r2SCAN+rVV10 gives a TiC(001)/P4mm-PbZr0.5Ti0.5O3(001)/TiC(001) capacitor under short-circuit boundary conditions (16 cation planes thick, ending in (Zr,Ti)O2 below and PbO above, ordered alloy, rock-salt TiC strained to fit the film, abrupt single-domain model, polarized toward the top interface, at the interface that the polarization points away from) (remark: not checked against measurements; the electrode is strained by up to 7.7%) an area-normalised count of contacts from film zirconium to electrode titanium of 12.6 per nm², a shortest distance from a film zirconium atom to an electrode titanium atom of 3.10 angstrom and an average Zr(film)–Ti(electrode) contact distance of 3.11 angstrom.